Formula  Space group  System  Method  Shortest Si–Si distance [Å]  Closest Si···Co contact [Å]  Shortest Co–Co distance [Å]
Co$_2$Si  Pnma  randomly distributed Si vacancies, 3.1 per 100 lattice sites, i.e. 9% of the Si sublattice, ferromagnetic initialization  DFT-PBEsol  2.93  2.23  2.32